Computed values

* triclinic LiNiFeV<sub>2</sub>O<sub>8</sub> in P-1: r2SCAN+U largest atomic magnetic moment 4.02 μ_B, magnetisation μ<sub>0M</sub> 0.00 T, min(E<sub>non</sub>-FM) − E<sub>FM</sub> -3 meV per magnetic atom
* tetragonal Ta<sub>2</sub>CuSnAs<sub>4</sub> in I-42m: r2SCAN largest atomic magnetic moment 0.32 μ_B, magnetisation μ<sub>0M</sub> 0.00 T, magnitude of the spin polarisation of the Fermi-level density of states 0.0 %, min(E<sub>non</sub>-FM) − E<sub>FM</sub> -5 meV per magnetic atom
* hexagonal LiGdGa in P-62m: r2SCAN largest atomic magnetic moment 7.25 μ_B, magnetisation μ<sub>0M</sub> 0.00 T, magnitude of the spin polarisation of the Fermi-level density of states 0.0 %, min(E<sub>non</sub>-FM) − E<sub>FM</sub> -32 meV per magnetic atom
* Mg7Ni5O9(OH)3F3 in P3m1: r2SCAN+U (remark: the magnetic order is undecided) largest atomic magnetic moment 1.68 μ_B, magnetisation μ<sub>0M</sub> 0.00 T